1. SrRhZn3 [P4/nmm]: r2SCAN volume 21 Å³/atom